Computed values

Calculations on Sr₁₆PdSn₇O₃₂ [P-1] with r2SCANh yield a volume per atom of 14.6 Å³ per atom.
Calculations on Cs3VO3(O2) [Cm] with DFT-r2SCAN yield an elastic shear modulus of 10 GPa and an E-modulus of 27 GPa.
With DFT-HSE06, we obtain for CdS2 [Pbca] a theoretical E_g of 1.96 eV.
With r2SCAN+rVV10, we obtain for Be₂ZrTiTe₂ [Amm2] a ρ of 5.84 g/cm3, an energy relative to competing phases of 68 meV per atom, an E_coh of 4.57 eV/atom and a DOS at the Fermi level of 0.27 per eV per atom.
With HSE06, as a correction to r2SCAN+rVV10, we obtain for a (010)-oriented surface of CuAlTe₂ [Pmc2₁] a HSE06 ionization potential of 5.06 eV and a hybrid-functional (HSE06) electron affinity at the most stable facet of 3.32 eV.
Calculations on LiMn₂Si₂Te₆ [P-31c] with DFT-r2SCAN yield a bulk modulus K of 41 GPa.
With r2SCAN+rVV10, we obtain for Zr₆HgAl₆C₉Sb₂ [R-3m] a volume per atom of 14.7 Å³ per atom.
Calculations on SnB6 [P-3m1] with DFT-r2SCAN yield a ρ of 3.72 g/cm3, an energy relative to competing phases of 76 meV per atom, an E_coh of 5.70 eV/atom and a DOS at the Fermi level of 0.00 per eV per atom.
With r2SCAN+U, we obtain for Ba₄Ni₃V(P₂O₇)₄ [P1] (remark: the magnetic order is undecided) a highest magnetic moment on any atom of 2.26 μB, a saturation magnetization of 0.10 T and an energy gain of the FM state over the most stable alternative spin configuration of -4 meV per magnetic atom.
Calculations on KMgZrF₇ [P2₁/c] with DFT-HSE06 yield a theoretical E_g of 8.43 eV.
With DFT-r2SCAN, we obtain for Sr₂ZnO₃ [C2/c] a formation energy per atom of -2.53 eV/atom.
With DFT-r2SCAN, we obtain for a (0001)-oriented surface of V₂Pd₂N [R-3m] a specific surface energy of 1.22 J/m2.
Calculations on a (10-12)-oriented surface of Ti₃SiC₂ MAX phase with DFT-r2SCAN yield a workfunction of 3.49 eV. As measured, Ti3SiC2 (P63/mmc) has a work function of 5.07 eV.
Calculations on CsLa₂₄O₃₆ [C2/m] with DFT-r2SCAN yield a dominant facet family's share of the equilibrium crystal shape (ECS) area of 81 %, an equilibrium crystal shape (ECS) flatness of 7.93 and a Wulff shape elongation of 1.04.
Calculations on ZrW₂N₄ [Pnnm] with r2SCAN+rVV10 yield a formation energy per atom of -1.13 eV/atom.
With r2SCAN+rVV10, we obtain for CuTaW₃Mo₃S₁₄ [R3] a formation energy per atom of -0.95 eV/atom.
Calculations on a (0001)-oriented surface of NaBC [P6₃/mmc] with DFT-r2SCAN yield a specific surface energy of 0.86 J/m2.
Calculations on Sc₂Se₃ [Fddd] with r2SCAN+rVV10 yield a formation energy per atom of -1.98 eV/atom.
With DFT-PBEsol, we obtain for Ce₃O [P4/nmm] a bulk modulus K of 73 GPa.
Calculations on LiInSe2 [Pna21] with r2SCAN+rVV10 yield a ρ of 4.48 g/cm3, an energy relative to competing phases of -54 meV per atom and an E_coh of 3.44 eV/atom. Experiment gives it a density of 4.47 g/cm³ (orthorhombic).
Calculations on Ba₂CeN₂ [C2/m] with r2SCAN+rVV10 yield a volume per atom of 25.2 Å³ per atom.
With DFT-r2SCAN, we obtain for TiNiSi-type LaPtSn a ρ of 10.37 g/cm3, an energy relative to competing phases of 14 meV per atom, an E_coh of 5.44 eV/atom and a DOS at the Fermi level of 0.67 per eV per atom.
With DFT-HSE06, we obtain for 27R-SiC a theoretical lowest direct bandgap of 4.20 eV. Experiment gives SiC (3C, F-43m) a smallest direct gap of 5.8 eV (X5v-X1c critical point transition, assigned with band calculation, reflectivity).
Calculations on HfZr₃O₆ [Cmm2] with DFT-r2SCAN yield a formation energy per atom of -3.37 eV/atom.